Simulation summary

Task: estimate the PBEsol ΔSCF on r2SCAN geometries result for the In<sub>Ga</sub>-Li<sub>Ga</sub> associate in wurtzite GaN (charge -2, atom: Li with 4 N at 2.00 to 2.04 Å, part of the defect) (remark: such values missed their lab check, which had only other elements).
Answer: Li 1s XPS chemical shift vs. Li on the Ga site (q = -2) -0.04 eV

Task: estimate the HSE06 on r2SCAN geometries result for an O atom (bonded to 3 Ga at 1.86 to 1.91 Å) in non-crystalline In-Ga oxide of metal composition In:Ga = 1:1 (no defects, quench #8) (remark: such values missed their lab check; a learned potential made the glass).
Answer: ¹⁷O quadrupole coupling C_Q (eQV_zz/h) 6.67 MHz

Task: estimate the optB88-vdW//rev-vdW-DF2 result for surface-bound CH<sub>3</sub>CC on aluminum-terminated NiAl(100) (remark: the same calculation in rev-vdW-DF2 missed its lab check).
Answer: formation energy ΔE<sub>f</sub> with respect to gaseous CH<sub>4</sub> and H<sub>2</sub> 2.79 eV

Task: estimate the r2SCAN with HSE06 band edges result for Si<sub>P</sub> in ordered Ga<sub>0.25</sub>Al<sub>0.75</sub>P [P-43m] (chemically ordered alloy) (remark: this method missed its lab check).
Answer: maximum stable charge state 1 e and lowest stable charge state q -1 e

Q: What does rev-vdW-DF2 give for atomic N on NbSi<sub>2</sub>(10-12), Si termination, precovered by 5.9 N per nm² (A = 1.53 nm²) (remark: this method missed its lab check on clean surfaces; the surface itself rearranges; the layer rearranges into a lower form than its reference)?
A: The formation energy ΔE<sub>f</sub> with respect to gaseous NH<sub>3</sub> and H<sub>2</sub> is 0.15 eV and the weakening of adsorption relative to the clean surface (positive if weaker) is 0.55 eV.

Task: estimate the r2SCAN ΔSCF on HSE06 geometries result for a C atom (bonded to 1 N at 1.62 Å and 4 Si at 1.84 to 1.88 Å; bonded to the added N; 1.7 Å into the 4H-SiC from the interface at the Si face (0001) of 4H-SiC) at a C dangling bond (backed by three Si, a C adatom over a second-layer C) with N in place of the C (charge +2; 0.1 Å into the 4H-SiC from the interface at the Si face (0001) of 4H-SiC) in a stack of SiO2 on the polar faces of 4H-SiC (remark: atoms' shifts narrowly missed their lab check; one small model of the interface).
Answer: C 1s core-level shift relative to the same atom in the defect-free structure 3.69 eV

Q: What does r2SCAN on HSE06 geometries give for Pd<sub>C</sub> in diamond (C) (charge -2, spin 1, about C3v symmetry, nucleus: C with 4 C at 1.54 to 1.56 Å, 2.97 Å from the atom with the most spin, mean of 3 alike) (remark: in a test radical the isotropic part was over 25% off the all-electron value)?
A: The carbon-13 contact hyperfine coupling is 6.00 MHz and the axial component b of the carbon-13 hyperfine tensor (A∥ = a + 2b) is -0.49 MHz.

Q: What does r2SCAN give for P<sub>i</sub> in zinc-blende InP [F-43m] (charge +1, Cs symmetry, local vibrational mode: the highest of 7 found about its light atoms)?
A: The harmonic frequency ω is 433 cm-1 and the harmonic frequency calculated in the 64-atom host supercell with one k-point is 434 cm-1.

Task: estimate the r2SCAN+rVV10//rev-vdW-DF2 result for Cl atom on the mixed Al/Ir-terminated IrAl(110) surface bearing 6.8 Al(CH<sub>3</sub>)/nm² (A = 1.02 nm²) (remark: the same calculation in rev-vdW-DF2 missed its lab check on clean surfaces; the layer rearranges into a higher form than its reference, and a lower one may exist; an adsorbed state may be short-lived).
Answer: surface binding energy of the adsorbate, E<sub>b</sub> (negative if bound) -1.76 eV and weakening of adsorption relative to the clean surface (positive if weaker) 1.62 eV

Task: estimate the r2SCAN+rVV10 result for the reaction O-GaEt2* + O3 → O-GaEt(CH2CH2-OOOH)* (oxidant's insertion; following O-H* + GaEt3 → O-GaEt2* + C2H6; the grafted Ga is bonded to one O and one OH of the surface) on α-cristobalite SiO<sub>2</sub>(101) surface with a single-silanol density of 4.9 nm⁻² (surface supercell of 1.63 nm²) (remark: an electron probably moves on adsorption; the surface has already gained unpaired spins).
Answer: ZPE correction to the activation barrier, relative to the adsorbed state -0.09 eV and ZPE(adsorbed state before reaction) − ZPE(separated reactants) -0.02 eV

Q: What does PBE0-D3(BJ)/SMD//B3LYP-D4 give for aqueous scission of the Si-Si bond in SiH<sub>2</sub>-Si by F⁻ together with NH<sub>4</sub>⁺ on the edge of a 10-atom silicon cage terminated with H, a cluster model of Si (100) (associative reaction path, 1 M etchant as a preformed complex, 3 added explicit waters) (remark: this method missed its lab check; the change with temperature is unreliable)?
A: The log10 of the Eyring rate constant per bond (s⁻¹) at 80 °C and 1 M preassociated etchant is -4.1.

Q: What does PBEsol give for Zn-Hf co-doped wurtzite Al<sub>0.75</sub>Sc<sub>0.25</sub>N with 8.33% Zn and 8.33% Hf on the cation sites (zero stress, one Al<sub>28</sub>Sc<sub>12</sub>Hf<sub>4</sub>Zn<sub>4</sub>N<sub>48</sub> SQS supercell, coherent switching path through the planar layered-hexagonal structure) (remark: the same calculation in r2SCAN+rVV10 missed its lab check; real films switch at far lower fields)?
A: The intrinsic coercive field for forward switching, from the steepest slope of the energy path is 8.0 MV/cm and the intrinsic coercive field for backward switching, from the steepest slope of the energy path is 7.6 MV/cm.

Task: estimate the HSE06 result for In on Sn's site next to interstitial H in rutile SnO2 [P42/mnm] (charge +1, spin 1/2, about C1 symmetry, nucleus: Sn with 6 O at 2.04 to 2.09 Å, 4.78 Å from the atom with the most spin).
Answer: integrated spin magnetization in the atom's Voronoi volume 0.000 electrons and integrated d spin density inside the atomic PAW sphere 0.001 electrons

Q: What does RPBE give for intergranular diffusion of In along the Σ5 (310)[001] symmetrical tilt boundary in fcc Rh (remark: the same calculation in r2SCAN missed its lab check)?
A: The diffusion barrier of the In_RhV_Rh pair along [001] is 1.48 eV and the diffusion barrier of the In_RhV_Rh pair along [1-30] is 1.41 eV.

Q: What does r2SCAN give for an extra Co atom in amorphous SiO2 with one OH group to six Si (charge +2, mean over cells' lowest sites) (remark: this method missed its lab check; the glass is a bond-switching model)?
A: The shortest interatomic distance from Co is 2.03 Å.

Q: What does r2SCAN+rVV10 on rev-vdW-DF2 geometries give for an ordered monolayer of the thiol C12H23F3S (R-SH → RS* + ½ H2, R = 12,12,12-trifluorododecyl) on pristine (111) facet of Pt (grafting density 5 molecules/nm², 1 per simulation cell) (remark: this kind of calculation missed its lab check; such changes were mostly too negative)?
A: The work function shift ΔΦ on coating is -0.56 eV.